When the band of the bend of OH bonded to Si (mixed with the Si-O stretch of OH bonded to Si; the lower in wavenumber of 2 such; one mode per cell) at the reacting site before the step O-SiMe3* + AlMe2(OiPr) → O-AlMe(OiPr)* + SiMe4 (earlier: SiMe3(NMe2) binds at O-H and loses NMe2 as HNMe2) on α-cristobalite SiO2(101) with 4.9 single silanols per nm² (1.6 nm² cell) is calculated with r2SCAN+rVV10 (remark: not checked against measurements), the infrared intensity (per cell, field normal to the surface) is 0.0 km/mol.